First-principles data

the gas-phase reaction TaCl(OH)4 → TaCl(OH)3 + OH; PBE0-D3(BJ); d$_{reactant}$(Ta-O), leaving ligand: 1.898 angstrom; cumulative Wiberg-Mayer bond order of the leaving ligand to the remaining fragment: 1.00; k$_{rel}$ (relaxed force constant) of the bond undergoing dissociation: 371 N/m; Σq_Bader over the atoms of the leaving ligand, reactant state: -0.59 e; electronic bond dissociation energy without fragment relaxation: 540 kJ/mol
gas-phase reaction Ta(NtBu)(OEt)3 → Ta(NtBu)(OEt)2 + OEt; PBE0-D3(BJ); d$_{reactant}$(Ta-O), leaving ligand: 1.898 angstrom; cumulative Wiberg-Mayer bond order of the leaving ligand to the remaining fragment: 0.92; k$_{rel}$ (relaxed force constant) of the bond undergoing dissociation: 390 N/m; Σq_Bader over the atoms of the leaving ligand, reactant state: -0.62 e; electronic bond dissociation energy without fragment relaxation: 499 kJ/mol